DFT results

CH3CH2OH* dissociation to CH2CH2OH* + H* on CO/Mo(110) with 10.7 CO species/nm² (surface cell area 1.12 nm²) was studied in optB88-vdW//rev-vdW-DF2 (remark: the same calculation in rev-vdW-DF2 missed its lab check on clean surfaces' barriers; the barrier may be too high, as the path starts above the reactants' lowest state), where its reaction barrier measured from the adsorbed reactant equals 1.32 eV, its reverse activation barrier from the separately adsorbed products equals 0.97 eV, its saddle-point energy with respect to the gaseous reactant equals 0.85 eV and its ΔETS relative to the clean surface (gas-phase reference for both) equals 1.10 eV.

Within r2SCAN on HSE06 geometries, Bi on Ga's site in β-Ga2O3 (C2/m) (charge +1, spin 1/2, on the Ga site with 6 O at a mean 2.00 Å, about Cs symmetry, nucleus: Bi with 6 O at 2.14 to 2.25 Å, part of the defect and with the most spin) (remark: the isotropic part lacks core polarization) is found to have an A_iso(²⁰⁹Bi) of 28730 MHz and an anisotropic ²⁰⁹Bi hyperfine constant b (A∥ = a + 2b) of -7.04 MHz.

An O atom (bonded to 1 H at 0.98 Å and 2 Ge at 1.89 to 2.04 Å; bonded to the added H; 0.5 Å into the amorphous GeO2 from the interface) at interstitial H (charge +1; 0.1 Å into the amorphous GeO2 from the interface) in a stack of GeO2 on (001) germanium was studied in PBEsol ΔSCF on HSE06 geometries (remark: atoms' shifts narrowly missed their lab check; one small model of the interface), where its core-level shift (CLS) of O 1s from its mean binding energy inside the pristine (defect-free) amorphous GeO2 equals 1.43 eV, its initial-state term of the O 1s XPS chemical shift, measured from the mean peak position within the amorphous GeO2 layer of the model without the defect equals 1.82 eV and its final-state shift ΔEFS(O 1s) vs. the mean line inside a-GeO2 without the defect equals -0.39 eV.

A defect pair of interstitial vanadium and substitutional Au in silicon (spin state with total moment 1 μB for defect charge +1 and 2 μB for defect charge 0) was studied in HISS (remark: may be a broken-symmetry spin state; the carrier changes its orbital on the way; such barriers missed their lab check, and real ones can be far lower), where its non-radiative electron-capture barrier by Marcus theory, starting from charge state +1 equals 1.54 eV and its Marcus barrier for hole capture in charge state 0 equals 0.18 eV.

O_i near SiO2/4H-SiC on the polar (0001) and (0001̄) faces (model 3) (d = 5.6 Å into 4H-SiC, interface 1, 4H-SiC (0001) (Si face)/SiO2, q = +2: bonded to 1 C + 2 Si, q = -2: bonded to 4 Si) was studied in TASK (remark: one site in one model; its depth differs with its charge; the same calculation in HSE06 missed its lab check), where its effective correlation energy U_eff at charge state +1 equals 0.55 eV.

the decomposition of SiH3Cl* to SiH3* + Cl* over Ni/Si-terminated NiSi(111) in the presence of coadsorbed CO (8.6 nm⁻²) (surface cell area 1.16 nm²) was studied in optB88-vdW//rev-vdW-DF2 (remark: not checked against measurements; the surface itself rearranges; the layer rearranges into a higher form than its reference, and a lower one may exist), where its ΔE of reaction with adsorbates at infinite separation equals -0.32 eV.

Within HSE, Zn replacing Hf near the interface of an amorphous HfO2 layer on amorphous InGaZn4O7 (interface 1, depth 5.9 Å into a-HfO2, 6 oxygen neighbors) (remark: one site in one model; a metastable level; this method missed its lab check) is found to have a thermodynamic transition level ε(-1/-2) relative to the valence band maximum of amorphous InGaZn4O7 of 1.34 eV, a depth of the (-1/-2) defect level below the conduction band edge of amorphous InGaZn4O7 of 1.14 eV, a thermodynamic transition level ε(-1/-2) relative to the valence band maximum of amorphous HfO2 of 1.21 eV and a depth of the (-1/-2) defect level below the conduction band edge of amorphous HfO2 of 4.34 eV.

An In atom (with a share of the trapped electrons; neighbours O at 2.08, 2.28, 2.34 and 2.40 Å; nearest metal Ga at 2.79 Å; 4.92 Å from the defect) at interstitial H (charge -1; as a hydroxyl; nearest metals Ga at 2.3 Å, Ga at 2.6 Å, Zn at 2.6 Å, Ga at 2.7 Å and In at 2.9 Å) in a-In–Ga–Zn–O with cation ratio In:Ga:Zn = 3:2:1 was studied in HSE06 on r2SCAN geometries (remark: such values missed their lab check, which had only other elements; a learned potential made the glass; it may ionize in a larger cell; metals trap two of the electrons, and in HSE06 such forms are almost never as stable as charge +1), where its ¹¹⁵In quadrupolar coupling constant C_Q equals -325 MHz and its quadrupolar asymmetry parameter ηQ equals 0.61.

a single Mn adatom on Au(111) under 3% of biaxial compression was studied in GGA-PBEsol (remark: the same calculation in r2SCAN+rVV10 missed its lab check on metal adatoms; the adatom is metastable, as it's lower once it enters or rearranges the surface), where its adsorption energy referenced to the isolated gas-phase atom (negative if bound) equals -3.020 eV.

Within RPBE//rev-vdW-DF2, the breakup of adsorbed Al(CH3CH(CH2)CH3)Cl into surface-bound AlCl and CH3CH(CH2)CH3 fragments on the Al/Ru-terminated (110) face of RuAl is found to have a reaction barrier measured from the adsorbed reactant of 0.33 eV.

An ordered monolayer of the thiol C10H5F17S (R-SH → RS* + H*, R = 1H,1H,2H,2H-perfluorodecyl, H* on a surface anion) on bare MgO(100) (3.25 molecules per nm², 2 per cell) was studied in BEEF-vdW on rev-vdW-DF2 geometries (remark: not checked against measurements; protons moved, so the layer isn't quite the equation's product), where its ΔE_rxn per molecule (vs uncoated surface + gas, negative if favourable) equals -1.16 eV.

Within r2SCAN+rVV10, the reaction Ti* + 4 F* + 4 SiH4(g) → Ti vacancy + TiH4(g) + 4 SiH3F(g) at a top Ti atom (originally bonded to 4 O and 2 F) on fluorinated anatase TiO2(101) at 10.3 F/nm² (1.16 nm² surface cell) (remark: this method missed its lab check on which materials etch) is found to have a ΔE_rxn per atom removed (overall reaction) of 8.32 eV.